HSE predicts that the (0 1 0) face of CrIn2TeO8 (space group Cmmm, orthorhombic) (6.9 Å film) has a calculated band gap of 2.13 eV.
SevenNet-l3i5 (machine-learned potential) gives the (10-10) face of Ni5Cr (space group P-62m, hexagonal) (7.4 Å film) a surface energy of 2.76 J/m².
r2SCAN+rVV10 predicts that the (1 0 0) face of CaHOF (space group Pmn21, orthorhombic) (7.0 Å film) has an ionization potential of 6.31 eV.
OFR2 predicts that substitutional Nb on the Pd site (next to 9 Pd and 5 Ti) in Pd5Ti3 (space group P4/mmm, tetragonal) (1 in 20) has a density of states within about 0.4 eV of the Fermi level of 0.829 states/eV per atom.
BLYP gives the (1 0 0) face of In2ZnLaMg (space group I-4m2, tetragonal) (9.0 Å film) (remark: doubtful: it includes the strain energy of another functional's geometry) a surface energy of 0.72 J/m².
MACE-MPA-0 (machine-learned potential) predicts that Sr2ZnO3 (space group Immm) has a shear modulus (Hill average) of 48.06 GPa, a Young's modulus (Hill average) of 123.3 GPa, a Poisson's ratio (Hill average) of 0.283, a longitudinal speed of sound in a polycrystal of 5.516 km/s, a transverse speed of sound in a polycrystal of 3.032 km/s and an elastic Debye temperature of 405.5 K.
r²SCAN predicts that the (010) surface of Ba3Ag2Sn2 (space group C2/m) (9.9 Å film) has a mean distance to the nearest neighbour of 3.076 Å, a distance between the film's outermost nuclei of 7.689 Å and a shortest distance between two atoms of 2.788 Å.
HSE predicts that a neutral vacancy on the Ta sublattice in AlGaCuTa (space group Pmmm, orthorhombic) (32-atom cell, from the pure elements) (remark: doubtful: it includes the strain energy of another functional's geometry) has a defect formation energy of 1.05 eV.
GGA-PBEsol gives the (1 1 0) face of Heusler InAu2Th (7.5 Å film) a work function of 3.75 eV.
GGA-PBEsol predicts that Mg substituting for Fe in RbFeS2 (space group Immm) (1 in 8) (remark: doubtful: the moment doesn't fit the electron count, so bands are partly filled on this k-mesh) has a net spin moment of the cell of 4.121 μB and a largest spin moment on one atom of 2.818 μB.
HSE gives the (1 1 0) face of InFrO2 (space group I-42d, tetragonal) (15.7 Å film) a calculated smallest direct gap of 2.783 eV.
evGW0@r2SCAN predicts that CdI2-type VBr2 (remark: not the ground state) has a calculated band gap of 4.32 eV.
rev-vdW-DF2 gives a (010) film of BeZnTe2 (about 8 Å thick ({11-20} on the underlying hexagonal axes), with S for the outermost Te) an ionization potential of 5.78 eV.
GGA-PBEsol predicts that HgCaSrP2 (space group Cmc21, orthorhombic) has a transverse speed of sound in a polycrystal of 2.452 km/s and an elastic Debye temperature of 280.7 K.
HSE gives the (0 1 0) face of ZnMg2Te3 (space group Cc, monoclinic) (13.4 Å film) an ionization potential of 6.21 eV.
LDA predicts that an ultrathin sheet of TeAsCl (space group P3m1, trigonal) (1 layer) has a calculated band gap of 1.62 eV.